## short-circuited TaN(111)/Hf0.5Zr0.5O2(001)/TaN(111) capacitor with a polar Pca2_1 film and Ta-terminated electrodes, 8 cation planes thick, ordered alloy, rock-salt TaN strained to fit the film, abrupt single-domain model, polarization counted from cubic fluorite, with 1/2 O removed for each outermost cation at its top interface, polarized toward the top interface, planes counted from the interface that the polarization points away from
r²SCAN+rVV10 results
remark: not checked against measurements; an electrode reconstructed
electronic density of states D(E_F) in cation layer 7: 0.040 per eV per cation
electronic density of states D(E_F) in cation layer 8: 0.24 per eV per cation

## bare Mo(110), C atom (bonded to 2 H, N and C, and to Mo of the surface) of intact adsorbed Hf(NEt2)4, coverage 0.65 per nm²
RPBE ΔSCF on r²SCAN+rVV10 geometries results
remark: not checked against measurements
core-level C 1s binding-energy shift (relative to C bonded to 2 H, N and C in gaseous Hf(NEt2)4, a mean over 8 such atoms, after adding the adsorbate-free surface's work function): -0.63 eV

## reaction Ru(dmpd)2* → Ru(CH3C(CH2)CHC(CH2)CH2)(dmpd)* + H* on Ru(10-15) precovered with 5.9 O per nm², 1.69 nm² cell, dmpd: 2,4-dimethylpentadienyl
harmonic transition-state theory on optB88-vdW//rev-vdW-DF2 results
remark: the same calculation in rev-vdW-DF2 missed its lab check on clean surfaces' barriers; the layer rearranges into a higher form than its reference, and a lower one may exist; the search may have missed a lower arrangement of the layer; may be too fast, as any rise to the separated fragments isn't counted
log10 k_fwd (s⁻¹) at 200 °C: 7.3
log10 k_fwd (s⁻¹) at 300 °C: 8.2
log10 k_fwd (s⁻¹) at 400 °C: 8.9
log10 of the probability of reaction per impinging gas molecule at 300 °C, provided the layer does not block it: 0.0

## transition state of the gas-phase protolysis Sc(Me-amd)3 + N2H4 → Sc(Me-amd)2(NH2NH) + HMe-amd, singlet path; HMe-amd: N,N'-dimethylacetamidine, Me-amd: N,N'-dimethylacetamidinate
ωB97X-D3(BJ) results
length of the forming H–N bond: 1.30 Å
Mayer bond order (MBO) of the H–N bond being formed: 0.44

## clean aluminum (111) surface, ordered monolayer of the thiol C10H5F17S (R-SH → RS* + ½ H2, R = 1H,1H,2H,2H-perfluorodecyl), 1-molecule cell, 3.63 molecules/nm²
BEEF-vdW on rev-vdW-DF2 geometries results
remark: not checked against measurements; a thicker slab binds a little more weakly
average reaction energy per adsorbate (uncoated surface and gas as reference, negative = favourable): -1.85 eV

## Janus monolayer NbOFCl of NbOI2 type with F on top and Cl on the bottom, without the polar distortion, at its own equilibrium lattice
DFT-r2SCAN results
remark: not checked against measurements
total energy with respect to the polar structure: 11.24 meV per 8-atom cell

## amorphous In-Ga oxide (In:Ga = 1:2), Ga atom (neighbours O at 1.82, 1.89 and 1.89 Å; H at 1.58 Å; nearest metal In at 2.87 Å; 1.58 Å from the defect) at an O vacancy holding one H (charge 0; as H on metal; the missing O was bonded to 1 In and 2 Ga; nearest metals Ga at 1.8 Å, Ga at 1.9 Å, In at 2.5 Å, In at 3.3 Å and Ga at 3.4 Å)
HSE06 on r²SCAN geometries results
remark: not checked against measurements; a learned potential made the glass; this method's Ga and In couplings were 30 to 70% too small in two measured radicals; the isotropic part lacks core polarization; this form is never the stable one in HSE06
isotropic component of the ⁶⁹Ga hyperfine coupling tensor: 646 MHz
principal ⁶⁹Ga hyperfine coupling constant of smallest magnitude: 622 MHz
⁶⁹Ga hyperfine principal value (intermediate in magnitude): 623 MHz
gallium-69 principal hyperfine parameter A of largest magnitude: 691 MHz

## O vacancy with added H and F near the interface of amorphous Al2O3 on β-Ga2O3(-201), 1.1 Å into the a-Al2O3 from interface 1
DFT-HSE06 results
remark: one site in one model; a lower structure may be missing; its depth differs with its charge; not checked against measurements
H + F binding energy vs. free atoms, positive when bound, at fixed charge state +2: 9.19 eV
binding energy (positive if bound) relative to a free H atom and a free F atom (Fermi level at the VBM of β-Ga2O3): 9.19 eV
binding energy (positive if bound) relative to a free H atom and a free F atom (Fermi level at mid-gap of β-Ga2O3): 9.19 eV

## amorphous SiO2 with 4.1 OH per nm², etch step (*O)3SiF + HF(g) + MeOH(g) → (*O)2SiF2 + *OH + CH3OH(g) (HF breaking the Si-O back bond, with MeOH as the proton's relay), at the Si that starts bonded to F at 1.58, O at 1.60, O at 1.61 and O at 1.63 Å, whose 1.63 Å bond breaks, 1.45 nm² cell
HSE06-D3(BJ)//r²SCAN+rVV10 results
remark: r2SCAN+rVV10 missed its lab check on barriers; one patch of a glass that a learned potential made; one site of one small amorphous model; the reference surface relaxed to a lower form; the surface is metastable, as it has a lower form
barrier height ΔE‡ above the adsorbed pre-reaction complex: 0.74 eV
relative TS energy (separated reactants = 0): -0.52 eV
E_a,rev (from adsorbed products): 1.50 eV
maximum energy increase from any state to any later state along the reaction path, counting desorption: 0.74 eV

## metallic silver (Ag) in #225, free-standing (111) nanofilm (thickness 0.71 nm), 3 atomic layers thick, top surface covered by an ordered chlorine overlayer at 6.9 atoms nm⁻²
DFT-r2SCAN results
remark: this method missed its lab check on elements' work functions
average work function of the top and bottom surfaces: 5.33 eV

## amorphous In-Ga-Zn oxide (In:Ga:Zn = 1:3:6), Ga atom (bonded to 5 O at 1.82 to 2.07 Å), defect-free, quenched sample 6
LAK on r²SCAN geometries results
remark: such values missed their lab check; a learned potential made the glass
⁷¹Ga QCC (C_Q): -22.6 MHz

## Ge(001)-2×1, otherwise covered with H, at −1.5% in-plane strain, reaction Cl* + H* → HCl(g) (recombinative desorption) at neighbouring atoms of two dimers in one row (Ge-Cl and Ge-H), 2.48 nm² simulation cell
HSE06-D3(BJ)//r²SCAN+rVV10 results
remark: r2SCAN+rVV10 missed its lab check on barriers; no saddle was found
activation energy E_a: 2.36 eV
energetic span δE, max(E_j − E_i) with state j after state i, desorption included: 2.36 eV

## β-Si3N4(10-10) covered with NH2 (4.5 nm⁻²) and NH (4.5 nm⁻²), recoil ejection of N from the surface, N bonded to 3 Si atoms of the slab and 2.70 Å lower than the highest atom, initial velocity along the outward normal, 1.32 nm² supercell, T = 0 K
HSE06 on r²SCAN geometries results
remark: not checked against measurements
unrelaxed removal energy of neutral N (all atoms fixed): 11.20 eV

## amorphous Ga-Zn oxide (Ga:Zn = 1:2), Ga atom (with a share of the trapped electrons; neighbours O at 1.84, 1.89 and 1.96 Å; nearest metal Zn at 2.52 Å; 1.59 Å from the defect) at an O vacancy holding one H (charge -1; as H on metal; the missing O was bonded to 1 Ga and 2 Zn; nearest metals Zn at 1.4 Å, Ga at 1.6 Å, Zn at 2.3 Å, Zn at 3.2 Å and Zn at 3.3 Å)
DFT-r2SCAN results
remark: not checked against measurements; a learned potential made the glass; metals trap two of the electrons, and in HSE06 such forms are almost never as stable as charge +1; without the cell's charged background, about 0.2 eV higher per unit of positive charge; with the core hole its sign may differ
initial-state chemical shift of the Ga 1s binding energy from its mean in the defect-free film: -0.59 eV
initial-state Ga 1s core-level shift (CLS) from the same atom's binding energy in the pristine structure: 0.17 eV

## SiO2/Si(001) interface, P on Si's site with added H (charge 0; 3.2 Å into the Si from the interface; nearest its centre are H at 1.1 Å, P at 1.1 Å and Si at 2.4 Å) in a stack
PBEsol on HSE06 geometries results
remark: atoms' shifts narrowly missed their lab check; one small model of the interface
defect-induced Si 2p XPS binding energy shift in the initial-state approximation for an atom located 3.5 Å from the center of the defect, ranked 3rd of the 3 types there in descending order of value: -0.01 eV
defect-induced Si 2p BE shift without final-state effects (one atom 3.5 Å from the defect center, 2nd highest signed value of the 3 site types there): 0.06 eV
defect-induced chemical shift of the silicon 2p binding energy (initial state, one atom, highest value among 3 environments at 3.5 Å from the defect centre): 0.15 eV
defect-induced Si 2p BE shift in the initial-state approximation (one atom, 3.7 Å from the defect center): -0.07 eV
defect-induced O 1s BE shift in the initial-state approximation (one atom, 3.8 Å from the defect center): 0.04 eV
defect-induced Si 2p BE shift in the initial-state approximation (one atom, 3.9 Å from the defect center): 0.02 eV

## hydroxylated MgO(111) at a bridging-OH coverage of 13.1 per nm², band of the bend of OH bonded to three Mg (mixed with the bend of OH bonded to Hf and three Mg; the 3rd highest in wavenumber of 4 such; 3 modes per cell) at the reacting site after the step O-H* + Hf(NMe2)4 → O-Hf(NMe2)3* + HNMe2, slab model with a cell area of 0.9 nm²
r²SCAN+rVV10 results
remark: such values missed their lab check in r2SCAN+rVV10; the product may have lower forms
position of the band's lowest-lying mode in the harmonic approximation: 752 cm-1
ω_harm (highest mode of the band): 789 cm-1
harmonic infrared absorption frequency for surface-normal polarisation: 782 cm-1
harmonic vibrational frequency (E ∥ surface): 774 cm-1

## o-phase Hf0.5Zr0.5O2 MIM stack (TiN(111) electrodes, O excess of 5.6 atoms nm⁻²), added O atom (bonded to 1 Hf at 2.04 Å and 3 Ti at 2.13 to 2.15 Å; 1.2 Å outside the electrode's outer plane that the polarization points towards) at interstitial O (1.2 Å outside the electrode's outer plane that the polarization points towards) in a stack
DFT-r2SCAN results
remark: one small model of the interface; the oxide has a head-to-head domain wall; includes a wider rearrangement of the stack; atoms move off their sites
oxygen net charge from Bader partitioning of the ground-state density: -1.39 e

## ZrSiO4 in I41/amd, F migration by the vacancy mechanism, path: the lowest for long-range travel, on O's site, paired with a vacancy of O, charge +1
DFT-HSE06 results
remark: a rival form or path lies close; not checked against measurements
activation volume for migration (positive when the barrier increases with pressure): 1.8 Å³
biaxial strain sensitivity of the activation energy for migration, (001) plane, tension positive: -44 meV/%
lower limit over orientations of the slope of hopping barrier versus tensile strain, uniaxial loading along [100]: -93 meV/%
max. dE_m/dε over orientations (uniaxial stress ∥ [100], tensile ε > 0): 51 meV/%

## bare Si0.5Ge0.5(100), with buckled dimers (p(2×2)), Cl atom (in Cl3Si; bonded to Si; one of 3 alike) of reacted SiCl4 (split into Cl3Si (on Ge) and Cl (on Si)), coverage 0.82 per nm²
r²SCAN ΔSCF on r²SCAN+rVV10 geometries results
remark: not checked against measurements; one random arrangement of the alloy; other products may be lower
ΔBE(Cl 2p3/2) vs. Cl bonded to Si in SiCl4(g): -1.98 eV
initial-state component of the Cl 2p3/2 binding energy shift with respect to Cl bound to Si in gaseous SiCl4: -0.19 eV
final-state relaxation contribution to the Cl 2p3/2 chemical shift from chlorine bonded to silicon in the free SiCl4 molecule: -1.79 eV

## amorphous In-Ga-Zn-O (In:Ga:Zn = 1:4:1), Ga atom (neighbours O at 1.90, 1.92, 1.97 and 2.07 Å; nearest metal In at 3.11 Å; 1.79 Å from the defect) with the most spin in its sphere at an O vacancy (charge +1; the missing O was bonded to 3 Ga; nearest metals Ga at 1.8 Å, Ga at 2.1 Å, Ga at 3.0 Å, Zn at 3.1 Å and Ga at 3.5 Å)
DFT-r2SCAN results
remark: not checked against measurements; a learned potential made the glass; this method's Ga and In couplings were 30 to 70% too small in two measured radicals; the isotropic part lacks core polarization; this form is never the stable one in HSE06
isotropic component of the ⁶⁹Ga hyperfine coupling tensor: 2427 MHz
principal ⁶⁹Ga hyperfine coupling constant of smallest magnitude: 2362 MHz
⁶⁹Ga hyperfine principal value (intermediate in magnitude): 2363 MHz
gallium-69 principal hyperfine parameter A of largest magnitude: 2556 MHz

## monoclinic zirconium(IV) oxide in #14, Cl-Y pair (Cl_O–Y_Zr), charge +1, spin 1/2, on the O site with 3 Zr at a mean 2.09 Å, about C1 symmetry, nucleus: O with 3 Zr at 2.21 to 2.30 Å and 1 Cl at 2.37 Å, with the most spin
r²SCAN on HSE06 geometries results
remark: this charge is never the stable one; in a test radical the isotropic part was over 25% off the all-electron value
a_iso(¹⁷O): -90.6 MHz
uniaxial hyperfine constant b of the oxygen-17 nucleus (A∥ = a + 2b): -110 MHz

## indium zinc oxide (amorphous, 2 In per 1 Zn), O atom (bonded to 2 In and 1 Zn; to 2 In and 2 Zn without the defect; 1.69 Å from the defect) at interstitial H (charge +1; as a hydroxyl; nearest metals Zn at 2.5 Å, In at 2.6 Å, In at 2.7 Å, In at 3.1 Å and Zn at 3.1 Å)
DFT-r2SCAN results
remark: not checked against measurements; a learned potential made the glass; includes a lasting rearrangement of the glass; without the cell's charged background, about 0.2 eV higher per unit of positive charge; with the core hole its sign may differ
initial-state chemical shift of the O 1s binding energy from its mean in the defect-free film: -0.36 eV
initial-state O 1s core-level shift (CLS) from the same atom's binding energy in the pristine structure: -0.43 eV

## amorphous HfO2/amorphous InGaZnO4 heterostructure, Ga atom (bonded to 4 O at 1.79 to 1.92 Å; 2.7 Å from the defect's centre; 6.8 Å into the amorphous InGaZnO4 from the interface) at an O vacancy (charge +2; 6.3 Å into the amorphous InGaZnO4 from the interface) in a stack
PBEsol ΔSCF on HSE06 geometries results
remark: atoms' shifts narrowly missed their lab check; one small model of the interface; includes a wider rearrangement of the stack; atoms move off their sites
Ga 2p XPS peak shift toward higher binding energy from the average position inside the amorphous InGaZnO4 before the defect is introduced: 0.19 eV
initial-state contribution to the Ga 2p core-level shift relative to the mean line position inside defect-free amorphous InGaZnO4: 0.27 eV
Ga 2p final-state shift, referenced to the mean peak position in the interior of the pristine amorphous InGaZnO4: -0.08 eV

## tantalum(IV) carbide (TaC) in #225, suspended 1.27 nm diameter [110]-oriented nanowire, 36-atom Ta18C18 repeat unit, axial transport at 300 K
DFT-r2SCAN results
remark: not checked against measurements; magnetic here, unlike the bulk, perhaps spuriously; functionals differ widely on its moments; its moments gain little, and may vanish with more k-points
ballistic conductance G_b: 6.02 G₀
ballistic conductance per unit area: 0.367 ×10¹⁵ S/m²
area-normalized ballistic conductance relative to bulk: 0.342
bulk-normalized conductivity (CRTA, same τ as bulk): 0.147
ratio of majority-spin to total ballistic conductance: 57 %